DFT results

crystal; system; functional; remark; initial-state O 1s binding-energy shift (relative to its element's mean in the defect-free film) [eV]; initial-state O 1s binding-energy shift (relative to the same atom without the defect) [eV]
amorphous form of Ga2O3; "O atom (bonded to 3 Ga; 2.90 Å from the defect) at an O vacancy (charge +2; the missing O was bonded to 3 Ga; nearest metals Ga at 2.1 Å, Ga at 2.1 Å, Ga at 2.2 Å, Ga at 3.1 Å and Ga at 3.1 Å)"; r2SCAN meta-GGA; "not checked against measurements; a learned potential made the glass; without the cell's charged background, about 0.2 eV higher per unit of positive charge; with the core hole its sign may differ"; 0.35; 0.40
amorphous In-Zn-O with In:Zn = 2:1; "O atom (bonded to 3 In; 2.76 Å from the defect) at interstitial H (charge -1; as H on metal; nearest metals Zn at 1.7 Å, In at 2.1 Å, In at 3.0 Å, Zn at 3.3 Å and In at 3.9 Å)"; r2SCAN meta-GGA; "not checked against measurements; a learned potential made the glass; usually not the lowest form at this charge; without the cell's charged background, about 0.2 eV higher per unit of positive charge; with the core hole its sign may differ"; -0.46; -0.26
non-crystalline In–Ga–Zn oxide with [In]:[Ga]:[Zn] = 2:1:3; "O atom (bonded to 4 Zn; to 1 In and 4 Zn without the defect; 2.83 Å from the defect) at interstitial H (charge -1; as a hydroxyl; nearest metals Ga at 2.3 Å, In at 2.7 Å, Zn at 2.7 Å, In at 2.9 Å and In at 3.0 Å)"; r2SCAN meta-GGA; "not checked against measurements; a learned potential made the glass; the structure isn't a minimum in HSE06; it may ionize in a larger cell; metals trap two of the electrons, and in HSE06 such forms are almost never as stable as charge +1; without the cell's charged background, about 0.2 eV higher per unit of positive charge; with the core hole its sign may differ"; 0.46; -0.31
amorphous Ga-Zn oxide (Ga:Zn = 5:1); "O atom (bonded to 4 Ga; to 3 Ga without the defect; 2.53 Å from the defect) at an O vacancy holding two H (charge 0; as two H on metals; the missing O was bonded to 3 Ga; nearest metals Ga at 1.8 Å, Ga at 2.1 Å, Ga at 2.2 Å, Ga at 3.1 Å and Zn at 3.4 Å)"; r2SCAN meta-GGA; "not checked against measurements; a learned potential made the glass; with the core hole its sign may differ"; -0.14; -0.07
amorphous In-Ga-O with In:Ga = 1:5; "O atom (bonded to 3 Ga; 3.07 Å from the defect) at an O vacancy (charge +2; the missing O was bonded to 3 Ga; nearest metals Ga at 1.9 Å, Ga at 1.9 Å, Ga at 2.0 Å, Ga at 3.5 Å and Ga at 3.6 Å)"; r2SCAN meta-GGA; "not checked against measurements; a learned potential made the glass; without the cell's charged background, about 0.2 eV higher per unit of positive charge; with the core hole its sign may differ"; 0.36; 0.29
non-crystalline In–Ga–Zn oxide with [In]:[Ga]:[Zn] = 1:1:2; "O atom (bonded to 2 In, 1 Ga and 1 Zn; 2.86 Å from the defect) at an O vacancy (charge +2; the missing O was bonded to 2 In and 2 Zn; nearest metals Zn at 2.3 Å, In at 2.3 Å, In at 2.4 Å, Zn at 2.9 Å and Zn at 3.2 Å)"; r2SCAN meta-GGA; "not checked against measurements; a learned potential made the glass; includes a lasting rearrangement of the glass; without the cell's charged background, about 0.2 eV higher per unit of positive charge; with the core hole its sign may differ"; 0.45; 0.46
non-crystalline In–Ga–Zn oxide with [In]:[Ga]:[Zn] = 2:3:1; "O atom (bonded to 1 In and 2 Ga; 3.14 Å from the defect) at interstitial H (charge -1; as H on metal; nearest metals In at 1.9 Å, In at 2.0 Å, Ga at 3.0 Å, Ga at 3.2 Å and In at 3.4 Å)"; r2SCAN meta-GGA; "not checked against measurements; a learned potential made the glass; the structure isn't a minimum in HSE06; usually not the lowest form at this charge; without the cell's charged background, about 0.2 eV higher per unit of positive charge; with the core hole its sign may differ"; 0.23; 0.06
amorphous Ga-Zn-O with Ga:Zn = 2:1; "O atom (bonded to 3 Ga; 3.13 Å from the defect) at interstitial H (charge +1; as a hydroxyl; nearest metals Ga at 2.2 Å, Ga at 2.4 Å, Ga at 2.6 Å, Ga at 3.1 Å and Zn at 3.3 Å)"; r2SCAN meta-GGA; "not checked against measurements; a learned potential made the glass; without the cell's charged background, about 0.2 eV higher per unit of positive charge; with the core hole its sign may differ"; 0.02; -0.01
non-crystalline In–Ga–Zn oxide with [In]:[Ga]:[Zn] = 1:3:2; "O atom (bonded to 1 In and 3 Zn; to 1 In and 2 Zn without the defect; 3.78 Å from the defect) at an O vacancy holding one H (charge -1; as H on metal; the missing O was bonded to 2 Ga and 1 Zn; nearest metals Ga at 1.5 Å, Ga at 1.7 Å, Zn at 2.3 Å, Ga at 3.2 Å and Ga at 3.3 Å)"; r2SCAN meta-GGA; "not checked against measurements; a learned potential made the glass; metals trap two of the electrons, and in HSE06 such forms are almost never as stable as charge +1; without the cell's charged background, about 0.2 eV higher per unit of positive charge; with the core hole its sign may differ"; 0.26; 0.17
non-crystalline In–Ga–Zn oxide with [In]:[Ga]:[Zn] = 1:4:1; "O atom (bonded to 3 Ga; 3.43 Å from the defect) at an O vacancy (charge 0; the missing O was bonded to 2 Ga and 1 Zn; nearest metals Ga at 1.5 Å, Ga at 1.6 Å, Zn at 2.7 Å, Ga at 3.0 Å and Ga at 3.5 Å)"; r2SCAN meta-GGA; "not checked against measurements; a learned potential made the glass; with the core hole its sign may differ"; 0.01; 0.12
amorphous Ga-Zn-O with Ga:Zn = 1:2; "O atom (bonded to 1 Ga and 2 Zn; 2.55 Å from the defect) at an O vacancy holding one H (charge -1; as H on metal; the missing O was bonded to 3 Ga; nearest metals Ga at 1.5 Å, Ga at 1.9 Å, Ga at 2.0 Å, Zn at 2.5 Å and Zn at 3.4 Å)"; r2SCAN meta-GGA; "not checked against measurements; a learned potential made the glass; it may ionize in a larger cell; metals trap two of the electrons, and in HSE06 such forms are almost never as stable as charge +1; without the cell's charged background, about 0.2 eV higher per unit of positive charge; with the core hole its sign may differ"; -0.70; -0.20
amorphous Ga-Zn oxide (Ga:Zn = 1:1); "O atom (bonded to 2 Ga and 1 Zn; 2.92 Å from the defect) at an O vacancy holding one H (charge -1; as H on metal; the missing O was bonded to 2 Ga and 1 Zn; nearest metals Ga at 1.2 Å, Ga at 1.7 Å, Zn at 2.7 Å, Ga at 3.5 Å and Zn at 3.6 Å)"; r2SCAN meta-GGA; "not checked against measurements; a learned potential made the glass; metals trap two of the electrons; without the cell's charged background, about 0.2 eV higher per unit of positive charge; with the core hole its sign may differ"; 0.25; -0.11
non-crystalline In–Ga–Zn oxide with [In]:[Ga]:[Zn] = 3:2:1; "O atom (bonded to 1 Ga and 2 Zn; 3.56 Å from the defect) at interstitial H (charge -1; as H on metal; nearest metals In at 1.8 Å, In at 1.9 Å, Zn at 3.0 Å, In at 3.2 Å and Ga at 3.2 Å)"; r2SCAN meta-GGA; "not checked against measurements; a learned potential made the glass; usually not the lowest form at this charge; includes a lasting rearrangement of the glass; without the cell's charged background, about 0.2 eV higher per unit of positive charge; with the core hole its sign may differ"; -0.04; -0.06
amorphous In-Ga-O with In:Ga = 1:2; "O atom (bonded to 2 In and 2 Ga; to 2 In and 1 Ga without the defect; 3.67 Å from the defect) at interstitial H (charge -1; as a hydroxyl; nearest metals Ga at 2.5 Å, In at 2.7 Å, Ga at 2.8 Å, Ga at 3.0 Å and In at 3.1 Å)"; r2SCAN meta-GGA; "not checked against measurements; a learned potential made the glass; metals trap two of the electrons, and in HSE06 such forms are almost never as stable as charge +1; without the cell's charged background, about 0.2 eV higher per unit of positive charge; with the core hole its sign may differ"; -0.18; -0.04
amorphous In-Zn-O with In:Zn = 1:2; "O atom (bonded to 2 In and 2 Zn; 2.63 Å from the defect) at an O vacancy (charge +2; the missing O was bonded to 4 Zn; nearest metals Zn at 2.0 Å, Zn at 2.1 Å, Zn at 2.3 Å, Zn at 2.5 Å and Zn at 3.5 Å)"; r2SCAN meta-GGA; "not checked against measurements; a learned potential made the glass; includes a lasting rearrangement of the glass; without the cell's charged background, about 0.2 eV higher per unit of positive charge; with the core hole its sign may differ"; 0.15; 0.11
amorphous In-Zn-O with In:Zn = 5:1; "O atom (bonded to 3 In; to 4 In without the defect; 2.33 Å from the defect) at an O vacancy (charge +2; the missing O was bonded to 4 In; nearest metals In at 2.2 Å, In at 2.2 Å, In at 2.4 Å, In at 2.4 Å and In at 3.0 Å)"; r2SCAN meta-GGA; "not checked against measurements; a learned potential made the glass; without the cell's charged background, about 0.2 eV higher per unit of positive charge; with the core hole its sign may differ"; -0.01; 0.26